{"formula": "Ga2Ag2SO3", "sg": "C2", "xc": "DFT-r2SCAN", "remark": "doubtful: the cell and its end members may not have kept one structure", "energy of mixing from AgGaS2 and AgGaO2 in the I-42d structure [meV/atom]": 6.876}
{"formula": "AgGaSO", "sg": "I212121", "xc": "revTPSS", "remark": "doubtful: it includes the strain energy of another functional's geometry", "energy of mixing from AgGaS2 and AgGaO2 in the I-42d structure [meV/atom]": 13.02}